Computed values

r2SCAN+D3(BJ) run on 2H-WSe2, external pressure of 3 GPa finished: unit-cell parameter a = 3.269 Å, unit-cell edge length c = 12.62 Å, density ρ = 9.715 g cm⁻³, avg. NN distance r_NN = 2.519 Å, minimum first-shell distance around Se = 2.519 Å, largest Se–ligand distance in the first coordination shell = 2.519 Å; vs experiment: WSe2 (2H, P63/mmc) at ambient pressure: a = 3.286 Å; WSe2 (hexagonal, P63/mmc) at ambient pressure: density = 9 g/cm³
r²SCAN run on Ga2AlP2As (space group Cm) finished: unit-cell parameter a = 20.31 Å, lattice parameter b = 3.913 Å, unit-cell edge length c = 6.772 Å, density ρ = 3.970 g cm⁻³, avg. NN distance r_NN = 2.378 Å, lattice parameter β (conventional cell) = 109.5 °
r²SCAN run on Ba2CaZn3O3S3 (space group R3, rhombohedral) finished: unit-cell parameter a = 6.813 Å, unit-cell edge length c = 17.77 Å, density ρ = 4.569 g cm⁻³, avg. NN distance r_NN = 2.153 Å, minimum first-shell distance around Ba = 2.521 Å, largest Ba–ligand distance in the first coordination shell = 2.532 Å
r²SCAN run on ordered Sn0.4Si0.6 (space group Imm2, orthorhombic), external pressure of 1.5 GPa finished: unit-cell parameter a = 4.111 Å, lattice parameter b = 4.146 Å, unit-cell edge length c = 29.38 Å, density ρ = 4.267 g cm⁻³, avg. NN distance r_NN = 2.500 Å, minimum first-shell distance around Si = 2.407 Å
r²SCAN run on SrCu2Al3 (space group P6/mmm, hexagonal) finished: unit-cell parameter a = 5.505 Å, unit-cell edge length c = 4.094 Å, density ρ = 4.569 g cm⁻³, avg. NN distance r_NN = 2.689 Å
r²SCAN run on Mg2In2O5 (space group R3m, rhombohedral), uniaxial strain ε = -1.5% along [0001] finished: unit-cell parameter a = 3.461 Å, unit-cell edge length c = 33.35 Å, density ρ = 5.157 g cm⁻³, avg. NN distance r_NN = 2.011 Å, minimum first-shell distance around Mg = 1.938 Å, largest Mg–ligand distance in the first coordination shell = 2.060 Å
r2SCAN+rVV10 run on WMo2O8 (space group P-3m1, trigonal), under biaxial strain of +3% in the (0001) plane finished: unit-cell parameter a = 5.806 Å, unit-cell edge length c = 5.496 Å, density ρ = 5.214 g cm⁻³, avg. NN distance r_NN = 1.793 Å, minimum first-shell distance around O = 1.705 Å, largest O–ligand distance in the first coordination shell = 1.941 Å
r2SCAN+D3(BJ) run on SnSTe (space group P63mc, hexagonal) finished: unit-cell parameter a = 3.897 Å, unit-cell edge length c = 12.38 Å, density ρ = 5.678 g cm⁻³, avg. NN distance r_NN = 2.734 Å, minimum first-shell distance around Te = 2.883 Å, largest Te–ligand distance in the first coordination shell = 2.883 Å